Computed values

Q: What does HSE06 hybrid DFT give for a Ge dangling bond (backed by two Si and one Ge) with added H near the interface of SiO2 on relaxed Si0.25Ge0.75(001) (at a depth of 1.4 Å in the Si₀.₂₅Ge₀.₇₅ from interface 1) (remark: one site in one model; a lower structure may be missing; this method missed its lab check)?
A: The binding energy (positive if bound) relative to interstitial H 8.6 Å into the Si0.25Ge0.75 (Fermi level at the VBM of Si0.25Ge0.75) is 1.94 eV, the binding energy (positive if bound) relative to interstitial H 8.6 Å into the Si0.25Ge0.75 (Fermi level at mid-gap of Si0.25Ge0.75) is 2.22 eV and the binding energy (positive if bound) relative to interstitial H 8.6 Å into the Si0.25Ge0.75 (Fermi level at the CBM of Si0.25Ge0.75) is 1.49 eV.